Simulation summary

Task: estimate the r2SCAN with semicore states result for an O atom (bonded to 2 Ga and 1 Zn at 1.81 to 1.95 Å) in a-Ga-Zn-O (cation ratio Ga:Zn = 1:1) (defect-free, quenched sample 8) (remark: such values missed their lab check; a learned potential made the glass).
Answer: ¹⁷O QCC (C_Q) 5.77 MHz

Q: What does LAK on r2SCAN geometries give for an O atom (bonded to 3 In; 3.12 Å from the defect) at an O vacancy holding one H (charge -1; as H on metal; the missing O was bonded to 4 In; nearest metals In at 2.0 Å, In at 2.3 Å, In at 2.3 Å, In at 2.3 Å and In at 3.6 Å) in a-In-Ga-O (cation ratio In:Ga = 3:1) (remark: such values missed their lab check; a learned potential made the glass; it may ionize in a larger cell; metals trap two of the electrons, and in HSE06 such forms are almost never as stable as charge +1)?
A: The ¹⁷O QCC (C_Q) is 4.25 MHz.

Task: estimate the r²SCAN result for an O atom (bonded to 3 In and 1 Zn; 3.90 Å from the defect) at an O vacancy (charge 0; the missing O was bonded to 4 Zn; nearest metals Zn at 1.6 Å, Zn at 1.6 Å, Zn at 1.7 Å, Zn at 2.1 Å and Ga at 3.5 Å) in amorphous multicomponent oxide with In, Ga and Zn cations in a mole ratio of 5:1:6 (remark: such values missed their lab check; a learned potential made the glass; the sign means little, as η is near 1).
Answer: ¹⁷O QCC (C_Q) 1.74 MHz and electric-field-gradient (EFG) asymmetry η 0.97

Q: What does HSE06 on r2SCAN geometries give for an O atom (bonded to 1 In and 3 Zn; 3.10 Å from the defect) at an O vacancy (charge +2; the missing O was bonded to 4 Zn; nearest metals Zn at 1.9 Å, Zn at 2.0 Å, Zn at 2.1 Å, Zn at 2.9 Å and Zn at 3.3 Å) in a-In-Zn-O (cation ratio In:Zn = 1:5) (remark: such values missed their lab check; a learned potential made the glass)?
A: The ¹⁷O QCC (C_Q) is 0.83 MHz.